Calculated properties

| crystal | system | method | remark | change in adsorption energy from the clean surface (positive if weaker) [eV] |
|---|---|---|---|---|
| H2 adsorbed on the (0001) face of ruthenium with an existing adlayer of 2.5 acac/nm² | 1.59 nm² cell, acac: acetylacetonate | RPBE//rev-vdW-DF2 | the same calculation in rev-vdW-DF2 missed its lab check on clean surfaces; it may split as it lands; the clean surface's cell may differ in width | -0.19 |